Calculated properties

According to MACE-MPA-0 (machine-learned potential), ordered Ir$_2$Si$_{0.5}$Ge$_{0.5}$ (space group No. 187) has a volume of 14.2 Å³/atom. At the HSE06@PBE level, Ba$_2$PbHf$_3$O$_9$ (space group No. 123) shows a computed band gap of 4.79 eV. According to PBE+D4, LaLuAl$_2$O$_6$ (space group No. 121) (+1% biaxial strain in the (001) plane) has a hole mass (harmonic mean over directions) of 1.136 m_e. At the GGA-PBEsol level, CdHgPBr (space group No. 25) (+1% uniaxial strain along [010]) shows a lattice constant a of 4.435 Å, a lattice constant b of 4.499 Å, a lattice constant c of 5.863 Å, a density of 6.016 g/cm³, a mean distance to the nearest neighbour of 2.539 Å and a shortest distance from Br to its first shell of neighbours of 2.789 Å.